Simulation summary

compound	space group	theory	remark	formation energy [eV/atom]
Al2PAs	R3m, No. 160	rSCAN	doubtful: it includes the strain energy of another functional's geometry	-0.70